Rb2UCl5F (Cm) by r2SCAN+U → average Rb Bader charge 0.90 e, average U Bader charge 2.49 e, average Cl Bader charge -0.71 e, average F Bader charge -0.72 e